surface-bound CH3C(CH3)O on aluminum-terminated Al3Ti(110); rev-vdW-DF2; ΔZPE of adsorption 0.03 eV; adsorbate-induced work function change, one adsorbate per 1.4 nm² -0.21 eV; highest harmonic vibrational frequency of the adsorbate 2996 cm^-1
cyclo[C(CH2CH3)(SiI3)CHCHCHCH] adsorbed on Ni/Si-terminated NiSi(111); rev-vdW-DF2; ΔZPE of adsorption 0 eV; Bader charge on the adsorbate (net) -1.94 e; adsorbate-induced work function change, one adsorbate per 1.54 nm² 0.13 eV; highest harmonic vibrational frequency of the adsorbate 3040 cm^-1
MoOBr4 adsorbed on the Si-terminated (10-11) surface of hexagonal MoSi2; rev-vdW-DF2 (remark: the surface itself rearranges); ΔZPE of adsorption 0.02 eV; Bader charge on the adsorbate (net) -2.38 e; adsorbate-induced work function change, one adsorbate per 1.07 nm² 0.45 eV; highest harmonic vibrational frequency of the adsorbate 569 cm^-1
CH3CH(CH3)CH2CH(CH3)CH3 adsorbed on the Ru (10-15) facet; rev-vdW-DF2; ΔZPE of adsorption -0.06 eV; Bader charge on the adsorbate (net) 0.04 e; adsorbate-induced work function change, one adsorbate per 1.35 nm² -0.97 eV; highest harmonic vibrational frequency of the adsorbate 3013 cm^-1
SiCl4 adsorbed on Si-terminated Mo3Si(110); rev-vdW-DF2; ΔZPE of adsorption 0.02 eV; Bader charge on the adsorbate (net) -0.05 e; adsorbate-induced work function change, one adsorbate per 1.35 nm² -0.20 eV; highest harmonic vibrational frequency of the adsorbate 594 cm^-1
C2H2 adsorbate on the Hf/N-terminated HfN(100) facet; rev-vdW-DF2 (remark: the program warned about an electronic state); ΔZPE of adsorption 0.04 eV; Bader charge on the adsorbate (net) -1.15 e; adsorbate-induced work function change, one adsorbate per 1.03 nm² 0.61 eV; highest harmonic vibrational frequency of the adsorbate 2873 cm^-1
CH3 adsorbed on the W (110) facet; rev-vdW-DF2; ΔZPE of adsorption 0.09 eV; Bader charge on the adsorbate (net) -0.52 e; adsorbate-induced work function change, one adsorbate per 1.14 nm² -0.32 eV; highest harmonic vibrational frequency of the adsorbate 2771 cm^-1
Al(CH3CH(CH2)CH3)2(N(CH3)2) adsorbed on Al-terminated Al3Ta(110); rev-vdW-DF2; ΔZPE of adsorption -0.01 eV; Bader charge on the adsorbate (net) -0.97 e; adsorbate-induced work function change, one adsorbate per 1.86 nm² -0.44 eV; highest harmonic vibrational frequency of the adsorbate 3016 cm^-1
MoBr3 adsorbed on the Mo (111) facet; rev-vdW-DF2 (remark: some starts fell apart, so it may be short-lived); ΔZPE of adsorption 0.02 eV; Bader charge on the adsorbate (net) -1.33 e; adsorbate-induced work function change, one adsorbate per 1.2 nm² 0.00 eV; highest harmonic vibrational frequency of the adsorbate 224 cm^-1
Al(C2H5)2F adsorbed on Al-terminated γ-TiAl(110); rev-vdW-DF2; ΔZPE of adsorption 0 eV; Bader charge on the adsorbate (net) -0.94 e; adsorbate-induced work function change, one adsorbate per 1.37 nm² -0.06 eV; highest harmonic vibrational frequency of the adsorbate 2999 cm^-1
SiF3CH3 on Si-terminated C54-TiSi2(111); rev-vdW-DF2; ΔZPE of adsorption 0.01 eV; Bader charge on the adsorbate (net) -0.06 e; adsorbate-induced work function change, one adsorbate per 1.36 nm² 0.08 eV; highest harmonic vibrational frequency of the adsorbate 3035 cm^-1
surface-bound SiCl2F2 on silicon-terminated NiSi2(111); rev-vdW-DF2; ΔZPE of adsorption 0.02 eV; Bader charge on the adsorbate (net) -0.05 e; adsorbate-induced work function change, one adsorbate per 1.15 nm² 0.04 eV; highest harmonic vibrational frequency of the adsorbate 943 cm^-1